Computed values

Within PBE+D3(BJ), CuSn4AuBi4 (C2, #5) (biaxially strained by +1.6% in the (001) plane) is found to have a density of states within about 0.2 eV of the Fermi energy of 0.533 states/eV per atom.

Ag5CuIn2 (Pmm2, #25) (under uniaxial strain of +3% in the [010] direction) was studied in DFT (PBE), where its density of states within about 0.2 eV of the Fermi energy equals 0.337 states/eV per atom, its energy relative to the unstrained structure equals 2.711 meV per atom and its uniaxial tensile stress (negative in compression) equals 1.124 GPa.

Within r2SCAN meta-GGA, Co3Ag3Sb2 (P4mm, #99) is found to have a density of states within about 0.2 eV of the Fermi energy of 0.529 states/eV per atom, a degree of spin polarisation around EF of -55.76 % and a largest single-site spin moment (m_max) of 2.038 Bohr magnetons.

Within DFT (PBEsol), a two-dimensional structure of TaPtS3Se (+2% in-plane biaxial strain) is found to have a density of states within about 0.2 eV of the Fermi energy of 0.636 states/eV per atom, an energy relative to the unstrained structure of 6.577 meV per atom and an average in-plane stress (tensile positive) of 1.689 N/m.